We ran DFT (r2SCAN) on S on Si's site in 4H-SiC (P63mc) (4H polytype, charge -2, C1 symmetry, atom: the defect's S, with 2 C as neighbours) and found that its C-S-C angle is 119 °.